Simulation summary

[DFT (PBEsol)] AlNaO2 in No. 122: lowest optical phonon at the zone centre (negative if imaginary) = 143.1 cm⁻¹, mean electronic relative permittivity = 2.697, long-wavelength refractive index (mean over directions) = 1.642, birefringence (extraordinary less ordinary index) = 0.029 [measured: AlNaO2 (Pna21): refractive index = 1.566 (at 589 nm)]